Computed values

| compound | symmetry | functional | remark | formation energy from the elements [eV/atom] |
|---|---|---|---|---|
| Sr2AsF | P4/mmm, tetragonal | PBEsol | - | -2.14 |
| CuH4NiO4 | P-1 | r2SCAN+rVV10 | doubtful: it includes the strain energy of another functional's geometry | -1.00 |
| PbSnCS | P3m1 | SCAN | doubtful: it includes the strain energy of another functional's geometry | 0.48 |
| intermetallic In2Ga | P-62m, hexagonal | r2SCAN+rVV10 | doubtful: it includes the strain energy of another functional's geometry | 0.09 |
| Ni3Ag2Cu3Al4 | P3m1 | MACE-MPA-0 (machine-learned potential) | - | -0.24 |
| TaMo | Pm-3m | PBEsol | - | -0.19 |
| calcium titanium tin oxide Ca2TiSnO6 | Pmm2, orthorhombic | PBE | - | -2.60 |
| intermetallic Y2Ni8GaAl | Cmmm, orthorhombic | optB88-vdW | doubtful: it includes the strain energy of another functional's geometry | -0.53 |